At the rev-vdW-DF2//r2SCAN+rVV10 level, the reaction Mg* + WF6(g) → [1 W in Mg's place, with 4 F adsorbed]* + MgF2(g) at a top Mg atom (originally bonded to 5 O) on MgO (100) surface, no adsorbates (1.41 nm² cell) (remark: not checked against measurements; the new atom lies far from the old one's site) shows a ΔE of the conversion reaction of -0.89 eV.
According to r2SCAN+rVV10, the reaction Hf* + ZrCl4(g) → [1 Zr in Hf's place]* + HfCl4(g) at a top Hf atom (originally bonded to 5 O) on amorphous HfO2 at zero adsorbate coverage (1.19 nm² cell) (remark: not checked against measurements; one patch of a glass that a learned potential made) has a ΔE of the conversion reaction of 0.01 eV.
According to r2SCAN+rVV10, the reaction La* + SiBr4(g) → [1 Si in La's place, with 1 Br adsorbed]* + LaBr3(g) at a top La atom (originally bonded to 6 O) on clean (0001)-oriented surface of La2O3 in the hexagonal phase (1.20 nm² cell) (remark: not checked against measurements) has a ΔE of the conversion reaction of -1.80 eV.
According to r2SCAN+rVV10, the reaction Co* + NbF5(g) → [1 Nb in Co's place, with 3 F adsorbed]* + CoF2(g) at a top Co atom (originally bonded to 5 O) on CoO (100) surface, no adsorbates (1.42 nm² cell) (remark: not checked against measurements) has a ΔE of the conversion reaction of 0.33 eV.
According to r2SCAN+rVV10, the reaction Al* + NbCl5(g) → [1 Nb in Al's place, with 2 Cl adsorbed]* + AlCl3(g) at a top Al atom (originally bonded to 3 O) on Al2O3(0001) (α phase, bare surface) (1.37 nm² cell) (remark: not checked against measurements) has a ΔE of the conversion reaction of -2.10 eV.
At the HSE06-D3(BJ)//r2SCAN+rVV10 level, the reaction Sn* + WCl6(g) → [1 W in Sn's place, with 2 Cl adsorbed]* + SnCl4(g) at a top Sn atom (originally bonded to 5 O) on (110) face of rutile SnO2 without adsorbates (1.29 nm² cell) (remark: not checked against measurements; sensitive to the slab's thickness) shows a ΔE of the conversion reaction of -3.51 eV.
At the ωB97M-V//r2SCAN+rVV10 level, the reaction Fe* + NbF5(g) → [1 Nb in Fe's place, with 2 F adsorbed]* + FeF3(g) at a top Fe atom (originally bonded to 5 O) on Fe2O3(01-12) (α phase, bare surface) (1.35 nm² cell) (remark: not checked against measurements) shows a ΔE of the conversion reaction of -0.33 eV.
At the rev-vdW-DF2//r2SCAN+rVV10 level, the reaction Zn* + SiCl4(g) → [1 Si in Zn's place, with 2 Cl adsorbed]* + ZnCl2(g) at a top Zn atom (originally bonded to 3 O) on wurtzite-type ZnO(10-10), clean surface (1.34 nm² cell) (remark: not checked against measurements) shows a ΔE of the conversion reaction of -2.88 eV.